{"formula": "potassium selenate tellurate", "sg": "C2/c", "case": "(10-1) surface, K termination above H", "xc": "r²SCAN", "outer atoms move out from slab middle (K) [Å]": -0.40}
{"formula": "Ti7TaC8", "sg": "Fm-3m", "case": "(110) surface, Ti3TaC4 termination above Ti4C4 and, on the other side, Ti4C4 termination above Ti3TaC4", "xc": "r²SCAN", "mean surface energy [J/m²]": 3.99, "mean tensile surface stress averaged over directions [N/m]": 1.8}